crystal, system, theory, length of the shortest oxygen–germanium bond [Å], distance from O to its farthest bonded Ge neighbor [Å]
"fluorinated rutile GeO2(110), with 5.6 terminal F and 5.6 bridging F per nm²", surface O atom (bonded to 3 Ge; 3.7 Å below the surface's top heavy atom; one of 6 alike), r²SCAN+rVV10, 1.87, 1.97